Simulation summary

crystal & symmetry & case & functional & remark & result \\
\hline
Nb$_3$Co$_2$NiSi$_3$ & P3m1 & +1% uniaxial strain along [0001] & r2SCAN meta-GGA & - & V/N 15.1 Å³ per atom \\
CsKIn$_2$O$_2$ & Cm & - & r2SCAN meta-GGA & - & reciprocal of the direction-averaged inverse hole effective mass 1.151 m_e \\
ScAg$_5$ & C2/m & +2% biaxial strain in the (010) plane, other dimensions held & SG4 & - & N(E) within ~0.2 eV of E$_F$ 0.495 states/eV per atom \\
Cd$_2$Zn$_2$SeTe$_3$ & P3m1 & - & rSCAN & - & calculated bandgap 0.59 eV \\
orthorhombic KCNS & - & +2% uniaxial strain along [100] & DFT (PBEsol) & - & strain energy per atom 0.440 meV per atom; stress along the uniaxial loading direction (positive for tension) 0.406 GPa \\
ordered MnSi$_{0.5}$Ge$_{0.5}$ & P2$_1$ & -1.6% biaxial strain in the (001) plane & PBEsol+DMFT & - & largest local d moment surviving at long times in the paramagnet 0.768 μ_B; largest unscreened (instantaneous) d-shell local moment 2.020 μ_B; quasiparticle mass enhancement 1/Z 1.916 \\
BaSrCrNbO6 & F-43m & spins ferromagnetic & mBJ & - & largest on-site spin moment 2.685 μ_B \\
Co$_2$Pt$_2$Ni & Imm2 & - & PBEsol+DMFT & - & largest local d moment surviving at long times in the paramagnet 1.218 μ_B; largest unscreened (instantaneous) d-shell local moment 1.765 μ_B; quasiparticle mass enhancement 1/Z 2.606 \\
Sc2InGaO6 & R-3 & R-3 order with 33% unlike pairs & TPSS & doubtful: it includes the strain energy of another functional's geometry & formation energy per atom -2.61 eV atom⁻¹ \\
Al$_2$OTeCl$_2$ & Pmmn & at 1 GPa & r2SCAN+rVV10 & - & N(E) within ~0.4 eV of E$_F$ 0.124 states/eV per atom \\
Ni$_2$GeS$_4$ & Fd$\bar{3}$m & +3% biaxial strain in the (001) plane, other dimensions held & DFT (PBEsol) & - & calculated bandgap 0.00 eV \\
Fe$_3$As & P6$_3$/mmc & spins 120° order & DFT (PBEsol) & - & average nearest-neighbor distance 2.490 angstrom \\